When C7H3BrFNO3 (P21) is calculated with r²SCAN+rVV10, the formation energy per atom is -0.22 eV/atom. We ran DFT-r2SCAN on CaGd4O7 (P-1) and found that its mean Bader effective charge QB of Ca is 1.55 e, its mean Bader effective charge QB of Gd is 2.10 e and its mean Bader effective charge QB of O is -1.42 e.